First-principles data

gas-phase ligand-exchange reaction MoF6 + Al(CH3)3 → Mo(CH3)F5 + Al(CH3)2F by ωB97X-D3(BJ) → internuclear separation of the reacting Mo–F bond in the first reactant 1.82 angstrom, Mayer bond order in reactant 1 of the Mo–F bond involved in the reaction 0.97, Mo Hirshfeld charge (first reactant) 1.15 e, length of the aluminum–carbon bond that reacts in the second reactant 1.96 angstrom, Al–C Mayer bond order in the second reactant (reacting bond) 1.05, Hirshfeld (stockholder) charge of aluminum in the second reactant 0.59 e